Computed values

[GGA-PBEsol] trigonal In3GaAl2P6 [P3m1]: lowest q = 0 optical phonon frequency ν_opt (minus sign if imaginary) = 37.13 cm^-1
[PET-OMat-S (machine-learned potential)] trigonal Sr3SiSe [P3m1], at 4 GPa: lowest q = 0 optical phonon frequency ν_opt (minus sign if imaginary) = 67.11 cm^-1
[MACE-MPA-0 (machine-learned potential)] monoclinic InScAl4N6 [Cm]: lowest q = 0 optical phonon frequency ν_opt (minus sign if imaginary) = 109.0 cm^-1
[GGA-PBEsol] Sb2SeTe2, nanosheet, -3% biaxial strain in its plane: lowest q = 0 optical phonon frequency ν_opt (minus sign if imaginary) = 51.62 cm^-1
[SevenNet-l3i5 (machine-learned potential)] In4Al2P3As3 [P3m1]: lowest q = 0 optical phonon frequency ν_opt (minus sign if imaginary) = 32.76 cm^-1
[PET-OMat-S (machine-learned potential)] orthorhombic CoCuGe2 [Pnnm]: lowest q = 0 optical phonon frequency ν_opt (minus sign if imaginary) = 62.89 cm^-1
[PET-MAD-S 1.6 (machine-learned potential)] LiLaW2S8 [I-4]: lowest q = 0 optical phonon frequency ν_opt (minus sign if imaginary) = -98.46 cm^-1
[r²SCAN] fluorite ThO2, +3.6% shear strain between [001] and [110]: lowest q = 0 optical phonon frequency ν_opt (minus sign if imaginary) = 257.6 cm^-1
[GGA-PBE] rhombohedral PbTiO3 [R3m], on the lattice of BaTiO3: lowest q = 0 optical phonon frequency ν_opt (minus sign if imaginary) = 57.03 cm^-1
[EAM (force field)] monoclinic Fe3PtNi2 [C2/m]: lowest q = 0 optical phonon frequency ν_opt (minus sign if imaginary) = 113.6 cm^-1
[GGA-PBE] Mg5ZnO6 [P2/m], +2.25% shear strain between [001] and [100]: lowest q = 0 optical phonon frequency ν_opt (minus sign if imaginary) = 143.8 cm^-1, one-third of the trace of the high-frequency dielectric tensor = 3.454, isotropically averaged refractive index n(λ → ∞) = 1.859
[PET-OMat-S (machine-learned potential)] trigonal HfMoN2 [P-3m1]: lowest q = 0 optical phonon frequency ν_opt (minus sign if imaginary) = 134.6 cm^-1